HSE06 on r2SCAN geometries gives a Zn atom (bonded to 4 O; 2.64 Å from the defect) at an O vacancy (charge 0; the missing O was bonded to 1 In, 1 Ga and 2 Zn; nearest metals Ga at 1.5 Å, Zn at 1.8 Å, In at 2.3 Å, Zn at 2.6 Å and Ga at 3.4 Å) in amorphous InGaZnO4 (cooled at 270 K/ps) (remark: such values missed their lab check; a learned potential made the glass; the structure isn't a minimum in HSE06; includes a lasting rearrangement of the glass) a zinc-67 quadrupolar coupling C_Q of 42.5 MHz.